DFT-PBEsol run on (100) α-cristobalite GeO₂ surface in P4₁2₁2, 5.0 Å film finished: average nearest-neighbor distance = 1.762 angstrom, film thickness t from the outermost nuclear positions = 2.227 angstrom, minimum atomic pair distance r_min = 1.748 angstrom
DFT-PBE run on (100) h-TiAl₂ surface, 7.9 Å film finished: average nearest-neighbor distance = 2.756 angstrom, film thickness t from the outermost nuclear positions = 6.106 angstrom, minimum atomic pair distance r_min = 2.734 angstrom
DFT-PBEsol run on InGaPAs in P3m1, (11-20) surface, 4.1 Å film finished: average nearest-neighbor distance = 2.374 angstrom, film thickness t from the outermost nuclear positions = 2.866 angstrom, minimum atomic pair distance r_min = 2.291 angstrom
DFT-PBE run on (112̄0) Ga₂NAs surface in P3m1, 7.3 Å film finished: average nearest-neighbor distance = 2.054 angstrom, film thickness t from the outermost nuclear positions = 6.710 angstrom, minimum atomic pair distance r_min = 1.883 angstrom
DFT-PBEsol run on Ga3Al2Sb5 in R3m, (11-20) surface, 8.7 Å film finished: average nearest-neighbor distance = 2.647 angstrom, film thickness t from the outermost nuclear positions = 7.196 angstrom, minimum atomic pair distance r_min = 2.630 angstrom
DFT (LDA) run on (100) Pb₃Si₂C surface in I4̄m2, 6.2 Å film finished: average nearest-neighbor distance = 2.398 angstrom, film thickness t from the outermost nuclear positions = 5.380 angstrom, minimum atomic pair distance r_min = 1.266 angstrom
DFT-PBEsol run on Hf4TiC5 in C2/m, (100) surface, 18.6 Å film finished: average nearest-neighbor distance = 2.198 angstrom, film thickness t from the outermost nuclear positions = 17.39 angstrom, minimum atomic pair distance r_min = 1.985 angstrom
PBE+D3(BJ) run on TaMoSe₂S₂ in Cm, atomically thin sheet, 1 layer finished: average nearest-neighbor distance = 2.469 angstrom, vertical height h between the lowest and highest atoms = 3.242 angstrom, unit-cell edge length a = 3.308 angstrom, length of lattice vector b = 5.740 angstrom
DFT-PBEsol run on (001) CaBi₂ surface in Cmcm, 9.0 Å film finished: average nearest-neighbor distance = 3.116 angstrom, film thickness t from the outermost nuclear positions = 6.860 angstrom, minimum atomic pair distance r_min = 3.020 angstrom
DFT-PBEsol run on (112̄0) ZnSnTe₃ surface in R3m, 8.4 Å film finished: average nearest-neighbor distance = 2.749 angstrom, film thickness t from the outermost nuclear positions = 6.956 angstrom, minimum atomic pair distance r_min = 2.643 angstrom
DFT-PBE run on (112̄0) HfZrVN₃ surface in P3m1, 6.3 Å film (remark: doubtful) finished: average nearest-neighbor distance = 2.044 angstrom, film thickness t from the outermost nuclear positions = 4.702 angstrom, minimum atomic pair distance r_min = 1.931 angstrom
DFT-PBEsol run on (112̄0) HgCd₂ZnO₄ surface in P3m1, 6.9 Å film finished: average nearest-neighbor distance = 2.022 angstrom, film thickness t from the outermost nuclear positions = 5.393 angstrom, minimum atomic pair distance r_min = 1.848 angstrom
DFT-PBEsol run on (001) Ru₂Si surface in Pnma, 3.7 Å film finished: average nearest-neighbor distance = 2.387 angstrom, film thickness t from the outermost nuclear positions = 2.536 angstrom, minimum atomic pair distance r_min = 2.296 angstrom
rev-vdW-DF2 run on PbBrI in R3m, atomically thin sheet, 3 layers finished: average nearest-neighbor distance = 3.127 angstrom, vertical height h between the lowest and highest atoms = 17.02 angstrom, average interlayer distance d = 6.716 angstrom
DFT-r2SCAN run on Sr2TiSnO6 in P4/mbm, (100) surface, 11.3 Å film finished: average nearest-neighbor distance = 2.037 angstrom, film thickness t from the outermost nuclear positions = 10.71 angstrom, minimum atomic pair distance r_min = 1.761 angstrom
DFT-PBE run on PtNiAl2 in Pmmm, (110) surface, 6.4 Å film finished: average nearest-neighbor distance = 2.527 angstrom, film thickness t from the outermost nuclear positions = 4.380 angstrom, minimum atomic pair distance r_min = 2.430 angstrom